Calculated properties

[r2SCAN+U and HSE06] Fe₃OF₅ (C2/m): highest polar longitudinal frequency = 703 cm-1
[r2SCAN] Cd₅(BO₃)₃F (Cm): highest polar longitudinal frequency = 1350 cm-1
[r2SCAN+U and HSE06] ScWO₄ (Cmmm): highest polar longitudinal frequency = 868 cm-1
[r2SCAN and r2SCAN+rVV10] Rb₃BS₃ (P2₁/c): highest polar longitudinal frequency = 832 cm-1
[r2SCAN+U and HSE06] LiNiPO4 (Cmcm): highest polar longitudinal frequency = 1187 cm-1
[r2SCAN] KTaB2O6 (Pmn21) (remark: has imaginary modes): highest polar longitudinal frequency = 1536 cm-1
[r2SCAN and r2SCAN+rVV10] ZnIn₃AsTe₄ (P1): highest polar longitudinal frequency = 230 cm-1
[r2SCAN] ZrW₂O₈ (P2₁3): highest polar longitudinal frequency = 1036 cm-1
[r2SCAN] alpha-Zr₂N₂S: highest polar longitudinal frequency = 690 cm-1
[r2SCAN] Tb₂OSeF₂ (P6₃/m): highest polar longitudinal frequency = 534 cm-1
[r2SCAN and r2SCAN+rVV10] Cs₄PbCl₆ (R-3c): highest polar longitudinal frequency = 187 cm-1
[r2SCAN+U and HSE06] Fe3Al2Si3O12 (Cc): highest polar longitudinal frequency = 1041 cm-1
[r2SCAN] La₂Ag₂O₂SeS (P4mm): highest polar longitudinal frequency = 531 cm-1
[r2SCAN and r2SCAN+rVV10] Ba₆Te₃Se₂S (C2/m): highest polar longitudinal frequency = 192 cm-1
[r2SCAN+rVV10 and HSE06] BaGdCl₅ (C2/c): highest polar longitudinal frequency = 288 cm-1
[r2SCAN and r2SCAN+rVV10] Ge₂S₃ (Pnma): highest polar longitudinal frequency = 369 cm-1
[r2SCAN] ordered Hg₀.₅Zn₀.₅S (Pmc2₁): highest polar longitudinal frequency = 332 cm-1
[r2SCAN and HSE06] TlV₅S₈ (Cm): highest polar longitudinal frequency = 412 cm-1
[r2SCAN] YNbIr2Sb2 (Pmn21): highest polar longitudinal frequency = 255 cm-1
[r2SCAN+U and HSE06] monoclinic FeAsO₄: highest polar longitudinal frequency = 990 cm-1
[r2SCAN+rVV10 and HSE06] C₂H₇GdO₈S (P-1): highest polar longitudinal frequency = 3601 cm-1
[r2SCAN and HSE06] double perovskite Sr₂CaIrO₆: highest polar longitudinal frequency = 734 cm-1
[r2SCAN] ThNF (R-3m): highest polar longitudinal frequency = 629 cm-1
[r2SCAN] NaPO3 (P-1): highest polar longitudinal frequency = 1345 cm-1
[r2SCAN] Cu₃PSe₂S₂ (Pmn2₁): highest polar longitudinal frequency = 434 cm-1
[r2SCAN] ZrGeF₆ (Fm-3m) (remark: has imaginary modes): highest polar longitudinal frequency = 589 cm-1
[r2SCAN+U and PBEsol+U] Sr₃Cr₂TiO₉ (C2): highest polar longitudinal frequency = 815 cm-1
[r2SCAN and r2SCAN+rVV10] CdSe (R3m): highest polar longitudinal frequency = 206 cm-1; vs experiment: CdSe (P63mc): zone-centre LO phonon = 210 cm⁻¹
[r2SCAN] K₂TiSi₃O₉ (P6₃/m): highest polar longitudinal frequency = 1133 cm-1
[r2SCAN] lapieite (CuNiSbS₃): highest polar longitudinal frequency = 362 cm-1
[r2SCAN] tetragonal inverse spinel Mg₂SnO₄: highest polar longitudinal frequency = 718 cm-1
[r2SCAN] CaBiO₃ (R3): highest polar longitudinal frequency = 604 cm-1